Computed values

## a-InGaZnO4 (cooling rate 3 K/ps), O atom (bonded to 2 In and 2 Zn; 2.63 Å from the defect) at an O vacancy (charge +2; the missing O was bonded to 1 In, 1 Ga and 1 Zn; nearest metals Zn at 2.2 Å, Ga at 2.5 Å, In at 2.7 Å, Ga at 3.2 Å and In at 3.4 Å)
LAK on r²SCAN geometries results
remark: such values missed their lab check; a learned potential made the glass
nuclear quadrupole coupling constant C_Q of ¹⁷O: 2.56 MHz